| Crystal | Case | Functional | Remark | Initial-state contribution to the O 1s binding energy shift from the average over O atoms in the defect-free film [eV] | ΔEB(O 1s, initial state) with respect to the same site in the defect-free cell [eV] |
|---|---|---|---|---|---|
| amorphous InGaZnO4 with a low mass density of 4.75 g cm⁻³ | O atom (bonded to 1 In, 2 Ga and 1 Zn; 2.92 Å from the defect) at an O vacancy holding one H (charge +1; as H on metal; the missing O was bonded to 2 In and 1 Zn; nearest metals In at 2.1 Å, Zn at 2.5 Å, In at 2.6 Å, Zn at 2.9 Å and Zn at 3.7 Å) | r²SCAN | not checked against measurements; a learned potential made the glass; without the cell's charged background, about 0.2 eV higher per unit of positive charge; with the core hole its sign may differ | 1.00 | 0.35 |